Calculated properties

AlN(0001) slab in which three of every four top aluminum atoms carry NH2 and the fourth carries NH3, reaction N-H* + MoO2Cl2 → N-MoO2Cl* + HCl, 1.00 nm² cell, gas at 10 Pa by transition-state theory on r2SCAN+rVV10 (remark: this method missed its lab check on sticking probabilities; a higher saddle may lie on the way; a lower path may exist; other bonds change too; the polar slab has an unscreened field; the saddle may be that of another motion) => log10 of the reaction probability at 250 °C -5.4